iron monoaluminide(110) surface (P4/mmm) by PET-MAD, on structures that it relaxed and DFT didn't (remark: on (110), next to Fe) => dissociative adsorption barrier of gas-phase CH₄ (MLIP, on MLIP-relaxed structures) 0.884 eV, CH₄ dissociation barrier from the adsorbed state, with energies and relaxed structures from a machine-learned interatomic potential 0.96 eV, CH₄ dissociation TS energy from a machine-learning potential on structures it optimized 0.88 eV
Ca2Mn3O8 (C2/m), (31-1) surface by PET-MAD, on structures that it relaxed and DFT didn't (remark: on (31−1), C next to Mn, H to Mn and O) => dissociative adsorption barrier of gas-phase CH₄ (MLIP, on MLIP-relaxed structures) 1.25 eV, CH₄ dissociation barrier from the adsorbed state, with energies and relaxed structures from a machine-learned interatomic potential 1.55 eV, CH₄ dissociation TS energy from a machine-learning potential on structures it optimized 1.25 eV
ScFeGe (P-62m), (11-21) surface by PET-MAD, on structures that it relaxed and DFT didn't (remark: on the FeGe side of (11−21), with the saddle 0.10 eV below the gas) => dissociative adsorption barrier of gas-phase CH₄ (MLIP, on MLIP-relaxed structures) 0.00 eV
Sn₇Ti₃O₂₀(010) surface (Cmmm) by PET-MAD, on structures that it relaxed and DFT didn't (remark: on (010), C next to Sn, H to O) => dissociative adsorption barrier of gas-phase CH₄ (MLIP, on MLIP-relaxed structures) 0.54 eV, CH₄ dissociation barrier from the adsorbed state, with energies and relaxed structures from a machine-learned interatomic potential 0.86 eV, CH₄ dissociation TS energy from a machine-learning potential on structures it optimized 0.54 eV, MLIP energy of adjacent coadsorbed CH₄ fragments (MLIP-relaxed structures) -0.95 eV